First-principles data

r²SCAN gives the (010) surface of YZr5N6 (space group C2/m) (9.7 Å film) a mean NN distance of 2.219 Å, a slab thickness between the outermost nuclei of 8.065 Å and a separation of the closest pair of atoms of 2.139 Å.

HSE predicts that the (110) face of PdZn5 (space group Amm2, No. 38) (thickness t = 4.6 Å) (remark: doubtful: it includes the strain energy of another functional's geometry) has an E_surf of 0.8 J/m^2.